According to PBE+D3(BJ), a hydrogen substitutional on oxygen in α-SnO (biaxial ε<sub>∥</sub> = -0.75% on (001), 5% H) has an a of 3.808 angstrom, a lattice parameter c of 4.714 angstrom, a mean distance between the dopant and its 4 nearest neighbours of 2.290 angstrom and a relative change in volume per atom of -1.431 %.